DFT results

Compound  Space group  System  Theory  Result
alpha-Al2O3  R-3c  Zn on Al's site next to interstitial H, charge +2, spin 1, about C1 symmetry, nucleus: Al with 6 O at 1.82 to 2.00 Å, 3.25 Å from the atom with the most spin  DD-PBE0 on HSE06 geometries  quadrupole coupling eQVzz/h of ²⁷Al -2.67 MHz; net spin on the atom (in its Voronoi cell) -0.009 electrons
AlN  -  defect pair of beryllium substituting for aluminum and titanium substituting for aluminum, charge +1, spin 1/2, about Cs symmetry, nucleus: Al with 4 N at 1.87 to 1.90 Å, 1.89 Å from the atom with the most spin, mean of 2 alike  hybrid DFT (HSE06)  quadrupole coupling eQVzz/h of ²⁷Al 4.87 MHz; field-gradient asymmetry η 0.31; net spin on the atom (in its Voronoi cell) -0.002 electrons; net s spin on the atom (in its PAW sphere) -0.003 electrons; net p spin on the atom (in its PAW sphere) -0.005 electrons; net d spin on the atom (in its PAW sphere) 0.004 electrons